{"formula": "Mo at the (11-23)[1-100] symmetric tilt grain boundary in hcp Ru", "case": "substituting for Ru 0.6 Å from the boundary plane, one solute atom per 0.83 nm²", "xc": "DFT-r2SCAN", "remark": "this method missed its lab check", "segregation energy ΔE_seg from a bulk Ru substitutional site (negative if bound) [eV]": -0.30}
{"formula": "gaseous Ni(acac)2", "case": "name: bis(acetylacetonato)nickel", "xc": "ωB97M-V//ωB97X-D3(BJ)", "remark": "not checked against measurements; a ground state's spin is unsure; spin-contaminated", "adiabatic ionisation potential (AIP) [eV]": 7.85}
{"formula": "an extra Li atom in amorphous Ga2O3", "case": "charge +1, mean over cells", "xc": "PBEsol on r2SCAN geometries", "remark": "not checked against measurements; a learned potential made the glass", "energy barrier to migrate 10 Å from the most stable site [eV]": 1.72}
{"formula": "melt-quenched amorphous InGaZnO4 (quench rate 270 K/ps)", "case": "Zn atom (bonded to 4 O; 3.25 Å from the defect) at interstitial H (charge -1; as H on metal; nearest metals Zn at 1.6 Å, In at 1.9 Å, Zn at 2.9 Å, In at 3.1 Å and Ga at 3.2 Å)", "xc": "HSE06 on r2SCAN geometries", "remark": "such values missed their lab check; a learned potential made the glass; usually not the lowest form at this charge", "⁶⁷Zn quadrupole coupling C_Q (eQV_zz/h) [MHz]": 33.0}
{"formula": "amorphous indium gallium zinc oxide (In:Ga:Zn = 10:1:1 in atomic ratio) with interstitial oxygen", "case": "at a site where it rests at charge 0 as a peroxide ion, with O bonded to Ga at 1.87 Å, In at 2.24 Å, and O bonded to In at 2.21 Å, In at 2.30 Å, Fermi level at the conduction band minimum, against ½O2", "xc": "DFT-HSE06", "remark": "a learned potential made the glass; not checked against measurements, and a related check on crystals missed; one site in one model", "formation energy at charge 0 [eV]": 0.90, "formation energy at charge -2 [eV]": 0.29}
{"formula": "β-Si3N4(0001) terminated with 6.0 NH2 and 6.0 NH groups per nm²", "case": "reaction N-Hf(NMe2)3* + NH3 → N-Hf(NH2)(NMe2)2* + HNMe2 (co-reactant's ligand exchange; following N-H* + Hf(NMe2)4 → N-Hf(NMe2)3* + HNMe2; the grafted Hf is bonded to one NH and one NH2 of the surface), 1.50 nm² cell", "xc": "transition-state theory on RPBE//r2SCAN+rVV10", "remark": "r2SCAN+rVV10 missed its lab check on barriers", "log rate (base 10, s⁻¹ per free site) with the gas at 1 Torr as the initial state, at 100 °C": -4.0, "log rate (base 10, s⁻¹ per free site) with the gas at 1 Torr as the initial state, at 200 °C": -2.7, "log rate (base 10, s⁻¹ per free site) with the gas at 1 Torr as the initial state, at 300 °C": -1.8, "log rate (base 10, s⁻¹ per free site) with the gas at 1 Torr as the initial state, at 400 °C": -1.2, "log10 of the rate constant in s⁻¹ from the adsorbed state at 100 °C": 4.0, "log10 of the rate constant in s⁻¹ from the adsorbed state at 200 °C": 5.8}
{"formula": "amorphous SiO2 with 4.1×10¹⁴ OH/cm²", "case": "tetrakis(dimethylamido)hafnium adsorbed on a full inhibitor layer of 1,2,4-triazole (bound by triazole + OH* → C2H2N3* + H2O; 3.4 per nm²), less one molecule per cell,, 1.45 nm² cell, gas at 10 Pa", "xc": "transition-state theory on ωB97M-V//r2SCAN+rVV10", "remark": "not checked against measurements; one patch of a glass that a learned potential made; the slab has a lower form; with estimated vibrations", "log10(equilibrium coverage) of the molecularly adsorbed species at 250 °C, as a fraction of sites and with reactions neglected": -6.8}
{"formula": "gaseous IrO", "case": "name: iridium monoxide", "xc": "r2SCAN-D4//ωB97X-D3(BJ)", "remark": "not checked against measurements; a ground state's spin is unsure", "vertical ionization potential [eV]": 9.15, "adiabatic ionisation potential (AIP) [eV]": 9.14}
{"formula": "SiCl* + * → Cl* + Si* on Mo(321), with * a surface site", "xc": "harmonic transition-state theory on optB88-vdW//rev-vdW-DF2", "remark": "the same calculation in rev-vdW-DF2 missed its lab check on barriers; the saddle is mainly another motion than the bond's breaking", "log₁₀ of the forward rate constant kf (s⁻¹) at 200 °C": 11.9, "log₁₀ of the forward rate constant kf (s⁻¹) at 300 °C": 12.0, "log₁₀ of the forward rate constant kf (s⁻¹) at 400 °C": 12.0, "base-10 logarithm of the per-site reverse rate constant in s⁻¹ at 300 °C and unit coverages": 0.2}
{"formula": "amorphous oxide with a metal composition of In:Ga:Zn = 3:2:1", "case": "O atom (neighbours Zn at 2.03 Å (which has 4 O), In at 2.19 Å (4 O), In at 2.21 Å (5 O), In at 2.23 Å (5 O); 3.51 Å from the defect) at an O vacancy (charge +1; the missing O was bonded to 3 In; nearest metals In at 2.1 Å, In at 2.2 Å, In at 2.3 Å, Ga at 3.0 Å and Ga at 3.4 Å)", "xc": "DFT-r2SCAN", "remark": "a learned potential made the glass; it may ionize in a larger cell; this form is never the stable one in HSE06", "s-channel spin population in the atom's projector augmented-wave sphere [electrons]": 0.006, "spin-up minus spin-down p occupancy of the atom's PAW sphere [electrons]": 0.035}
{"formula": "zinc-blende AlAs", "sg": "F-43m", "case": "vanadium (V, which isn't a vacancy) on Al's site", "xc": "DFT-r2SCAN", "no. of unpaired e⁻ (charge +1)": 1, "no. of unpaired e⁻ (charge 0)": 2, "no. of unpaired e⁻ (charge -1)": 3, "μ_V in the PAW sphere at defect charge state q = +1 [μ_B]": 1.29, "μ_V in the PAW sphere at defect charge state q = 0 [μ_B]": 1.97, "μ_V in the PAW sphere at defect charge state q = -1 [μ_B]": 2.42}
{"formula": "amorphous oxide with a metal composition of In:Ga:Zn = 2:1:2", "case": "Zn atom (bonded to 4 O; 3.49 Å from the defect) at an O vacancy (charge +2; the missing O was bonded to 1 Ga and 3 Zn; nearest metals Ga at 2.1 Å, Zn at 2.2 Å, Zn at 2.3 Å, Zn at 2.7 Å and Zn at 3.2 Å)", "xc": "DFT-r2SCAN", "remark": "such values missed their lab check; a learned potential made the glass; includes a lasting rearrangement of the glass", "⁶⁷Zn quadrupole coupling C_Q (eQV_zz/h) [MHz]": -17.4, "quadrupolar asymmetry parameter ηQ": 0.72}
{"formula": "HfZrO4", "sg": "Pc", "case": "Al on Hf's site next to interstitial H, an ordered alloy, in its lowest form at each charge", "xc": "DFT-HSE06", "remark": "not checked against measurements", "(0/-2) charge transition level above the VBM at -1.5% hydrostatic volume change [eV]": 4.432, "(0/-2) charge transition level above the VBM at +1.5% hydrostatic volume change [eV]": 4.390, "ε(0/-2) − E_VBM at -2% biaxial (001) strain [eV]": 4.376, "ε(0/-2) − E_VBM at +2% biaxial (001) strain [eV]": 4.383, "(0/-2) charge transition level above the VBM at -1% strain under uniaxial stress along [100] [eV]": 4.374, "(0/-2) charge transition level above the VBM at +1% strain under uniaxial stress along [100] [eV]": 4.439}
{"formula": "h-TiAl2", "case": "(011) top surface, current in that plane and perpendicular to [100], single crystal with fully diffuse surfaces, with the a axis shorter than b", "xc": "r2SCAN + a Boltzmann size-effect model", "remark": "not checked against measurements; its bulk resistivity comes from a calculation that missed its lab check", "electrical resistivity at T = 295 K for a square cross-section interconnect line with 5 nm width [uOhm cm]": 66.0, "electrical resistivity at T = 295 K for a square cross-section interconnect line with 10 nm width [uOhm cm]": 41.2, "electrical resistivity at T = 295 K for a square cross-section interconnect line with 20 nm width [uOhm cm]": 28.7}
{"formula": "diamond cubic Si", "sg": "Fd-3m", "case": "interstitial Mg, net spin 0 μB at charge +2 and 1 μB at charge +1", "xc": "DFT-r2SCAN", "remark": "depends on the cell's size; such values missed their lab check", "luminescence band width at 0 K for capture of an electron by the defect with charge +2 [eV]": 0.03, "emission FWHM at 0 K for hole capture in charge state +1 [eV]": 0.03}
{"formula": "gaseous Ta(CF3)F4⁻", "case": "doublet, anion of: tetrafluoro(trifluoromethyl)tantalum", "xc": "ωB97X-D3(BJ)", "zero-point vibrational energy (ZPVE) [eV]": 0.557}